DFT results

tetragonal Au₂Cu₂InSn(100) (I4mm), 4.0 Å thick by DFT (PBE) -> work function 4.37 eV